Simulation summary

| Compound | Symmetry | Theory | Volume [Å³/atom] |
|---|---|---|---|
| HfTiSi2O8 | I-4m2 | vdW-DF2 | 10.9 |